First-principles data

According to r2SCAN meta-GGA, tetragonal tricalcium divanadate [I4_122] has a formation energy of -3.09 eV per atom. Measurements on Ca3V2O8 (R3c) find a formation enthalpy of -3782.5 kJ/mol, or -3.0156 eV/atom (298 K).

According to r2SCAN meta-GGA, ScPdAl [Pnma] has a volume of 17.6 Å³ per atom.